Rb2OsF2Cl4 (#12), neutral point defect Rb_i, 36 atoms per supercell, pure elements as reference
functional: r2SCAN+D3(BJ)-ATM
remark: doubtful: it includes the strain energy of another functional's geometry
formation energy: -1.02 eV